First-principles data

With r2SCAN+rVV10, we obtain for AlS3Si in C2/m, #12 a magnetic moment of 0.0 μB/atom.
With r2SCAN meta-GGA, we obtain for Al3Co3Si4 in Im-3m, #229 a magnetic moment of 0.0 μB/atom.
With r2SCAN+rVV10, we obtain for GeTe2Tl in I4/mcm, #140 a magnetic moment of 0.0 μB/atom.
With r2SCAN meta-GGA, we obtain for Mn2N3Ni in Immm, #71 a magnetic moment of 0.0 μB/atom.